PET-OMat-S (machine-learned potential) run on GeIn2S2Te2 [Imm2] finished: wavenumber of the lowest-lying optical phonon at the Brillouin zone centre (negative if imaginary) = -134.1 1/cm
PBE run on ordered K0.5Rb0.5CdF3 [Fm-3m, #225] (remark: doubtful) finished: wavenumber of the lowest-lying optical phonon at the Brillouin zone centre (negative if imaginary) = -88.84 1/cm
PET-OMat-S (machine-learned potential) run on ordered Mg0.75Cd0.25S [Pm-3m, #221] finished: wavenumber of the lowest-lying optical phonon at the Brillouin zone centre (negative if imaginary) = 72.51 1/cm
vdW-DF run on AuH [P63mc, #186] (remark: doubtful) finished: wavenumber of the lowest-lying optical phonon at the Brillouin zone centre (negative if imaginary) = -29.32 1/cm
MACE-MPA-0+D3(BJ) (machine-learned potential) run on In2SiGeO7 [Cm, #8] finished: wavenumber of the lowest-lying optical phonon at the Brillouin zone centre (negative if imaginary) = 96.71 1/cm
SevenNet-l3i5 (machine-learned potential) run on Ni2PBr [R3m, #160] (remark: doubtful: it relaxed to a cell whose proportions differ from the given one's by over 8%) finished: wavenumber of the lowest-lying optical phonon at the Brillouin zone centre (negative if imaginary) = 22.99 1/cm
PBE+D3(BJ) run on In2SeS [R3m], -1.5% uniaxial strain along [0001] finished: wavenumber of the lowest-lying optical phonon at the Brillouin zone centre (negative if imaginary) = 41.92 1/cm
PBE run on Al2PAs [P3m1], +3% biaxial strain in the (0001) plane, other dimensions held finished: wavenumber of the lowest-lying optical phonon at the Brillouin zone centre (negative if imaginary) = 91.79 1/cm
PBE run on BiScSe2Te, sheet finished: wavenumber of the lowest-lying optical phonon at the Brillouin zone centre (negative if imaginary) = 41.40 1/cm
PBEsol run on In2PAs [P-4m2], +2.25% biaxial strain in the (001) plane finished: wavenumber of the lowest-lying optical phonon at the Brillouin zone centre (negative if imaginary) = 58.33 1/cm
PBEsol run on CrN [P-6m2], on the lattice of MoN finished: wavenumber of the lowest-lying optical phonon at the Brillouin zone centre (negative if imaginary) = 172.6 1/cm
PBEsol run on NbAs [I41md, #109], biaxially strained by +1.2% in the (001) plane finished: wavenumber of the lowest-lying optical phonon at the Brillouin zone centre (negative if imaginary) = 147.8 1/cm